formula	case	theory	total spin moment ms of the cell [Bohr magnetons]	maximum local spin moment [Bohr magnetons]
pyrite iron disulfide	neutral Fe vacancy (V_{Fe}), 24-atom host supercell	DFT (r2SCAN)	2	0.355